* TaN [Fm-3m, no. 225]: RPBE on rescaled r2SCAN geometries (remark: not checked against measurements) area-normalized bulk ballistic conductance G_bal/A along [1-21] at 300 K 1.62 ×10¹⁵ S/m²
* Pt2Al3 [P-3m1, no. 164]: PBEsol + non-self-consistent spin-orbit coupling on rescaled r2SCAN geometries (remark: not checked against measurements) area-normalized bulk ballistic conductance G_bal/A along [1-100] at 300 K 0.474 ×10¹⁵ S/m²
* TaC [Fm-3m, no. 225]: r²SCAN (remark: not checked against measurements) area-normalized bulk ballistic conductance G_bal/A along [100] at 300 K 0.941 ×10¹⁵ S/m²
* Ti [P6_3/mmc, no. 194]: PBEsol on rescaled r2SCAN geometries (remark: not checked against measurements) area-normalized bulk ballistic conductance G_bal/A along [11-20] at 300 K 0.653 ×10¹⁵ S/m²